Simulation summary

1. B1 PbS, Fe interstitial: DD-RSH-CAM (remark: this charge state isn't settled) nearest-neighbour Fe–S distance, charge state +2 2.41 Å
2. bare CoSi$_{2}$(111) slab whose topmost trilayer is Si–Co–Si, Mo atom (bonded to 5 Cl, and to Si and Co of the surface) of intact adsorbed MoCl5, surface concentration Γ = 0.91 nm⁻²: PBEsol ΔSCF on r²SCAN+rVV10 geometries (remark: not checked against measurements; at best metastable, as a reacted form is lower; about the mean of a spin-split line; less sure for a transition metal in a compound) vacuum-referenced Mo 3d5/2 binding-energy shift from Mo bonded to 6 C in gas-phase molybdenum hexacarbonyl (using the adsorbate-free surface's work function) -1.43 eV
3. CH$_{3}$OH* on Ru(0001) bearing 3.1 pre-adsorbed N,N′-dimethylacetamidinate (Me-amd) ligands per nm², 1.59 nm² cell, Me-amd: N,N'-dimethylacetamidinate: optB88-vdW//rev-vdW-DF2 (remark: the same calculation in rev-vdW-DF2 missed its lab check on clean surfaces; the clean surface's cell may differ in width; it binds differently on the clean surface) adsorption energy difference from the bare surface (positive if weaker) 0.41 eV
4. the reaction Si(CH3)(CHCH2)* → SiCH3* + CH2CH* on Al/Cu-terminated θ-CuAl2(101): harmonic transition-state theory on r²SCAN+rVV10//rev-vdW-DF2 (remark: the same calculation in rev-vdW-DF2 missed its lab check on barriers; the surface itself rearranges) decadic logarithm of the forward rate coefficient in s⁻¹ at 200 °C 6.3, decadic logarithm of the forward rate coefficient in s⁻¹ at 300 °C 7.5, decadic logarithm of the forward rate coefficient in s⁻¹ at 400 °C 8.4, log10 of the reverse rate constant in s⁻¹ at 300 °C, per site at unit coverages 5.6